Calculated properties

tetragonal CuGaS2(103) on a tetragonal CuInS2(103) substrate
functional: r2SCAN+rVV10 with HSE06 band edges
remark: not checked against measurements
ΔEv (film relative to the substrate): -0.05 eV
ΔEc (film relative to the substrate): 0.94 eV

tetragonal Ga2Te5(121) on an orthorhombic Sr3P4(110) substrate
functional: r2SCAN+rVV10 with HSE06 band edges
ΔEv (film relative to the substrate): -0.04 eV
ΔEc (film relative to the substrate): -0.04 eV

Sb(0001) coating on LaInO3(100)
functional: r2SCAN+rVV10 with HSE06 band edges
Schottky barrier Φn: 1.40 eV

I4/mcm TiSb2(110) on P-1 HfZrO4(110) [baddeleyite (110)]
functional: r2SCAN+rVV10 with HSE06 band edges
remark: this method failed a lab check: a barrier's change between two metals on one substrate
Schottky barrier Φn: 1.31 eV
Schottky barrier Φp: 4.06 eV

hexagonal Co(10-10) on top of tetragonal Co2B(110)
functional: r2SCAN+rVV10
work of separation: 4.88 J m-2
closest atomic contact across the interface: 2.28 Å
contact potential difference (CPD): 0.02 eV

tetragonal Mo3B2(201) contact on cubic TiNiSn(110)
functional: r2SCAN+rVV10 with HSE06 band edges
remark: this method failed a lab check: a barrier's change between two metals on one substrate
Schottky barrier Φn: -0.01 eV
Schottky barrier Φp: 0.61 eV

cubic SrO(100) on top of X1-La2SiO5(100)
functional: r2SCAN+rVV10
work of separation: 1.15 J m-2
closest atomic contact across the interface: 2.43 Å
interfacial dipole shift: -0.06 eV

β-Ga2O3/β-Ga1.75Al0.25O3 heterojunction on a (010) β-Al1.25Ga0.75O3 substrate
functional: a dielectric-dependent hybrid+SOC
ΔEc (second layer relative to the first layer): 0.262 eV
calculated bandgap of the first layer: 5.260 eV
calculated bandgap of the second layer: 5.501 eV

trigonal ZrSe2(0001) on top of tetragonal MgF2(110)
functional: r2SCAN+rVV10
work of separation: 0.24 J m-2
closest atomic contact across the interface: 2.96 Å
interfacial dipole shift: 0.07 eV

X1-La2SiO5(100) on a cubic YN(100) substrate
functional: r2SCAN+rVV10 with HSE06 band edges
ΔEv (film relative to the substrate): -2.86 eV
ΔEc (film relative to the substrate): 2.32 eV

TaN(10-11) [P-62m] on top of orthorhombic BaCO3(101)
functional: r2SCAN+rVV10
remark: this method failed a lab check: work of separation
work of separation: 1.18 J m-2

Cu(111) coating on LiYF4(112)
functional: r2SCAN+rVV10
interface spacing: 2.14 Å

tetragonal Ni3P(101) on top of orthorhombic Si2N2O(010)
functional: r2SCAN+rVV10
remark: this method failed a lab check: work of separation
work of separation: 2.15 J m-2

bilayer PdI2O6
functional: r2SCAN+rVV10
work of separation: 0.784 J m-2
interlayer shear stiffness: 76.5 GPa/nm
interlayer gap between outermost atomic planes: 1.046 Å

AgTaO3/Ba0.5Ca0.5TiO3 on Ba0.5Ca0.5TiO3(001)
functional: a dielectric-dependent hybrid+SOC
ΔEv (first layer relative to the second layer): 0.296 eV
calculated bandgap of the first layer: 3.287 eV
calculated bandgap of the second layer: 3.390 eV

GaAs/In0.3125Al0.6875As0.0625P0.9375 heterojunction on a (001) GaAs substrate
functional: HSE06+SOC
ΔEc (second layer relative to the first layer): 0.003 eV
ΔEv (first layer relative to the second layer): 0.767 eV
calculated bandgap of the first layer: 1.304 eV
calculated bandgap of the second layer: 2.074 eV

Ag(001) coating on MoO2(010)
functional: r2SCAN+rVV10
work of separation: 0.81 J m-2
work of adhesion Wad (at most 2γ_metal): 0.81 J m-2
wetting angle: 112 °
interface spacing: 2.14 Å

NiAl(110) coating on NaCl(001)
functional: r2SCAN+rVV10 with HSE06 band edges
Schottky barrier Φn: 3.60 eV

YPt2/ZnO(10-10) metal-semiconductor junction
functional: r2SCAN with HSE06 band edges
remark: this method failed its lab check
Schottky barrier Φn: -0.19 eV
Schottky barrier Φp: 2.69 eV

NiAl(110) coating on BP(110)
functional: r2SCAN+rVV10
interface spacing: 1.94 Å

RuAl(110) coating on quartz-type SiO2(0001)
functional: r2SCAN+rVV10 with HSE06 band edges
Schottky barrier Φn: 2.53 eV

orthorhombic Ta3N5(001) on a trigonal Tm2O2S(0001) substrate
functional: r2SCAN+rVV10 with HSE06 band edges
remark: 4f levels left out
ΔEv (film relative to the substrate): 0.10 eV
ΔEc (film relative to the substrate): -1.80 eV

P4/mmm FePt(101) on P-3m1 Ta2C(0001)
functional: r2SCAN+rVV10
work of separation: 5.11 J m-2
closest atomic contact across the interface: 2.55 Å
contact potential difference (CPD): -0.20 eV

amorphous AlTaO4 on monolayer MoS2
functional: r2SCAN with hybrid band edges
remark: a learned potential made the glass; this method failed its lab check
conduction-edge offset (insulator minus the semiconductor): 1.552 eV
valence-edge offset (barrier for holes from the semiconductor into the insulator): 2.721 eV